{"formula": "CoNi3Ge2", "sg": "P-1", "xc": "r2SCAN", "resistivity times mean free path along worst axis [×10⁻¹⁶ Ω m²]": 33.0}
{"formula": "Sr3ZnAl3", "sg": "C2/m", "xc": "r2SCAN", "resistivity times mean free path along worst axis [×10⁻¹⁶ Ω m²]": 80.0}
{"formula": "Ba4In3", "sg": "R-3m", "xc": "r2SCAN", "resistivity times mean free path along worst axis [×10⁻¹⁶ Ω m²]": 86.0, "spin polarisation of current [%]": -99}
{"formula": "Fe2PtGe", "sg": "P4/mmm", "xc": "r2SCAN", "resistivity times mean free path along worst axis [×10⁻¹⁶ Ω m²]": 11.9, "spin polarisation of current [%]": 56}
{"formula": "Ni7InP2", "sg": "I4/mmm", "xc": "r2SCAN", "resistivity times mean free path along worst axis [×10⁻¹⁶ Ω m²]": 15.2}
{"formula": "Mg4In2Ga", "sg": "Cmcm", "xc": "r2SCAN", "resistivity times mean free path along worst axis [×10⁻¹⁶ Ω m²]": 15.2}
{"formula": "Y5PS5", "sg": "C2/m", "xc": "r2SCAN", "resistivity times mean free path along worst axis [×10⁻¹⁶ Ω m²]": 31.0}
{"formula": "Pd4Au5In", "sg": "P-1", "xc": "r2SCAN", "resistivity times mean free path along worst axis [×10⁻¹⁶ Ω m²]": 15.6}
{"formula": "TaAuZn2", "sg": "P4mm", "xc": "r2SCAN", "resistivity times mean free path along worst axis [×10⁻¹⁶ Ω m²]": 20.9}
{"formula": "CrNb2Te4", "sg": "C2/m", "xc": "r2SCAN", "resistivity times mean free path along worst axis [×10⁻¹⁶ Ω m²]": 142}
{"formula": "Zr2Ta3Mo", "sg": "R-3m", "xc": "r2SCAN", "resistivity times mean free path along worst axis [×10⁻¹⁶ Ω m²]": 12.1}
{"formula": "Sc2Pt2Ga", "sg": "C2/c", "xc": "r2SCAN", "resistivity times mean free path along worst axis [×10⁻¹⁶ Ω m²]": 31.4}
{"formula": "La2NiRh", "sg": "Amm2", "xc": "r2SCAN", "resistivity times mean free path along worst axis [×10⁻¹⁶ Ω m²]": 21.5}
{"formula": "Sc6BiSb3As2", "sg": "C2/m", "xc": "r2SCAN", "resistivity times mean free path along worst axis [×10⁻¹⁶ Ω m²]": 56.3}
{"formula": "Zr5Si3Sb", "sg": "P63/mcm", "xc": "r2SCAN", "resistivity times mean free path along worst axis [×10⁻¹⁶ Ω m²]": 43.5}
{"formula": "ScTi5C6", "sg": "C2/m", "xc": "r2SCAN", "resistivity times mean free path along worst axis [×10⁻¹⁶ Ω m²]": 16.4}